r²SCAN with HSE06 band edges run on hexagonal silver copper aluminum oxide (AgCuAl₂O₄) in No. 187, Cu vacancy, in the growth that favours it most finished: E_f(q = 0, E_F = E_VBM) = 1.61 eV, E_f(q = -1, E_F = E_VBM) = 1.70 eV
r²SCAN+rVV10 with HSE06 band edges run on rhombohedral Cd₅SeS₄ in No. 160, S-on-Cd antisite defect, site 3a at 0 0 0.8, in the growth that favours it most (remark: further charges may be stable) finished: E_f(q = +2, E_F = E_VBM) = 2.08 eV, E_f(q = +1, E_F = E_VBM) = 1.90 eV, E_f(q = 0, E_F = E_VBM) = 2.28 eV, E_f(q = -1, E_F = E_VBM) = 3.61 eV, E_f(q = -2, E_F = E_VBM) = 5.15 eV